DFT results

[r2SCAN+rVV10] CdSiTe3 (R-3): calculated band gap = 0.00 eV
[DFT (r2SCAN)] CaMn7O12 (Im-3): maximum local magnetic moment = 3.37 μB, magnetisation μ_0M = 1.58 T, modulus of the electron spin polarization P(E_F) = 100 %, energy of the lowest non-ferromagnetic order relative to the ferromagnetic state = 11 meV per magnetic atom
[DFT (r2SCAN)] CdSiP2 (Pna21): crystal density = 3.96 g/cm³, energy relative to competing phases = -112 meV/atom, crystal binding energy relative to isolated atoms = 3.42 eV per atom [experimental value: CdSiP2 (chalcopyrite, I-42d): density = 4 g/cm³]
[RPBE] TcPd6Au (C2/m), (001) face: hydrogen adsorption energy calculated with the RPBE functional = -0.35 eV, E_ads of OH (RPBE) = 0.57 eV, DFT-RPBE adsorption energy of atomic hydrogen minus that of OH = -0.92 eV
[DFT (r2SCAN)] ScIrTe (F-43m), (110) face: surface energy = 1.08 J m⁻²
[DFT (r2SCAN)] CsCuAl2Se4 (Ima2): crystal density = 3.71 g/cm³, crystal binding energy relative to isolated atoms = 3.78 eV per atom
[DFT (r2SCAN)] KSrCaNF2 (P21/m): ΔE_f = -2.41 eV per atom
[r2SCAN+rVV10] LiLaTe2 (R-3m): total magnetic moment per atom = 0.00 μB per atom